RPBE//rev-vdW-DF2 run on AlH₂(a) → AlH(a) + H(a) on IrAl(110)-Al/Ir (remark: a bond is so stretched that an adsorbate may be little more than its pieces) finished: forward barrier Ea,fwd, referenced to the adsorbed reactant = 0.17 eV